Simulation summary

We ran r2SCAN+rVV10 on UHgNaBr6 (P-31c, No. 163) and found that its net moment is 0.0 μB/atom. We ran DFT (r2SCAN) on Sn2MnNa2S6 (C2/m, No. 12) and found that its net moment is 0.0 μB/atom.